DFT results

At the r²SCAN+rVV10 level, HfO2:(La,Nb) in the polar Pca2₁ phase, on 3.12% and 3.12% of cation sites respectively (stress-free, one quasi-random Hf30LaNbO64 cell) (remark: not checked against measurements) shows a lattice constant a of 5.246 Å, a cell length b of 5.037 Å and a c-axis lattice parameter of 5.062 Å.